Calculated properties

Task: estimate the GGA-PBEsol result for NbTi2CN2 (space group P3m1, no. 156).
Answer: elastic tensor component C44 221.3 GPa, unscreened plasma energy averaged over polarisation directions 6.353 eV, basal-plane Drude plasma energy ħω_p 6.374 eV, c-axis Drude plasma frequency 6.312 eV, ρ_0λ averaged over transport directions 8.112 10⁻¹⁶ Ω m² and basal-plane ρλ 8.001 10⁻¹⁶ Ω m²

Q: What does GGA-PBEsol give for CdSe (space group P63/mmc, no. 194)?
A: The N(E) within ~0.2 eV of E_F is 0.059 states/eV per atom and the energy relative to wurtzite is 121.4 meV atom⁻¹.

Q: What does LDA give for Hg3Sr2Ba (space group P-3m1, no. 164)?
A: The atomic volume is 30 Å³ per atom.

Task: estimate the r²SCAN result for VTiSi2 (space group P4/mmm, no. 123).
Answer: atomic volume 15 Å³ per atom